First-principles data

- a regular Si-Si bond with added NH near the interface of SiO2 on Si(001) (model 3), 1.6 Å into the Si from interface 1: HSE06 (remark: one site in one model; shallow levels aren't counted; a lower structure may be missing) thermodynamically stable charge state across the entire band gap of Si 0.00 e